Crystal, Case, Theory, Remark, Result
a-InGaZnO (In:Ga:Zn = 4:2:3), "O atom (bonded to 1 In, 1 Ga and 1 Zn; 2.75 Å from the defect) at an O vacancy with one H 3.5 Å away (charge -1; as H on metal; the missing O was bonded to 3 In and 1 Zn; the metals nearest to the vacant site are In at 1.9 Å, In at 2.2 Å, In at 2.2 Å, In at 2.4 Å and Zn at 2.9 Å)", LAK on r²SCAN geometries, "such values missed their lab check; a learned potential made the glass; it may ionize in a larger cell; metals trap two of the electrons, and in HSE06 such forms are almost never as stable as charge +1", ¹⁷O NMR quadrupolar coupling parameter C_Q 4.40 MHz
a-InGaZnO (In:Ga:Zn = 5:1:6), "O atom (bonded to 1 In and 3 Zn; 3.03 Å from the defect) at an O vacancy holding two H (charge 0; as two H on metals; the missing O was bonded to 4 Zn; nearest metals Zn at 1.9 Å, Zn at 1.9 Å, Zn at 1.9 Å, Zn at 2.2 Å and Ga at 3.5 Å)", DFT-r2SCAN, such values missed their lab check; a learned potential made the glass, ¹⁷O NMR quadrupolar coupling parameter C_Q 1.71 MHz; EFG tensor asymmetry 0.37
amorphous oxide of In and Zn in the atomic ratio 2:1, "O atom (bonded to 4 In at 2.14 to 2.17 Å), defect-free, quenched sample 5", LAK on r²SCAN geometries, "such values missed their lab check; a learned potential made the glass; the sign means little, as η is near 1", ¹⁷O NMR quadrupolar coupling parameter C_Q -1.73 MHz
amorphous oxide of In and Ga in the atomic ratio 1:2, "O atom (bonded to 2 In and 2 Ga; 2.82 Å from the defect) at interstitial H (charge +1; as a hydroxyl; nearest metals Ga at 2.4 Å, In at 2.6 Å, Ga at 3.1 Å, Ga at 3.2 Å and In at 3.2 Å)", HSE06 on r²SCAN geometries, such values missed their lab check; a learned potential made the glass; includes a lasting rearrangement of the glass, ¹⁷O NMR quadrupolar coupling parameter C_Q 2.08 MHz
a-InGaZnO (In:Ga:Zn = 2:3:1), "O atom (bonded to 3 In and 1 Zn; 3.14 Å from the defect) at an O vacancy (charge +2; the missing O was bonded to 4 In; nearest metals In at 2.2 Å, In at 2.4 Å, In at 2.6 Å, Ga at 2.7 Å and In at 2.8 Å)", HSE06 on r²SCAN geometries, such values missed their lab check; a learned potential made the glass, ¹⁷O NMR quadrupolar coupling parameter C_Q -1.85 MHz
amorphous oxide of Ga and Zn in the atomic ratio 1:5, "O atom (bonded to 1 Ga and 3 Zn; 3.01 Å from the defect) at an O vacancy with one H 2.3 Å away (charge -1; as H on metal; the missing O was bonded to 1 Ga and 3 Zn; the metals nearest to the vacant site are Zn at 1.3 Å, Ga at 1.5 Å, Zn at 2.0 Å, Zn at 2.4 Å and Zn at 3.5 Å)", DFT-r2SCAN, "such values missed their lab check; a learned potential made the glass; metals trap two of the electrons, and in HSE06 such forms are almost never as stable as charge +1", ¹⁷O NMR quadrupolar coupling parameter C_Q 2.45 MHz; EFG tensor asymmetry 0.61
amorphous oxide of Ga and Zn in the atomic ratio 1:1, "O atom (bonded to 2 Ga and 1 Zn at 1.83 to 1.94 Å), defect-free, quenched sample 4", LAK on r²SCAN geometries, such values missed their lab check; a learned potential made the glass, ¹⁷O NMR quadrupolar coupling parameter C_Q 4.51 MHz
a-InGaZnO (In:Ga:Zn = 5:1:3), "O atom (bonded to 3 In; 3.80 Å from the defect) at an O vacancy with one H 3.0 Å away (charge -1; as H on metal; the missing O was bonded to 1 Ga and 2 Zn; the metals nearest to the vacant site are Ga at 1.6 Å, Zn at 1.7 Å, Zn at 2.0 Å, Zn at 3.0 Å and Zn at 3.2 Å)", LAK on r²SCAN geometries, "such values missed their lab check; a learned potential made the glass; it may ionize in a larger cell; metals trap two of the electrons, and in HSE06 such forms are almost never as stable as charge +1", ¹⁷O NMR quadrupolar coupling parameter C_Q 4.56 MHz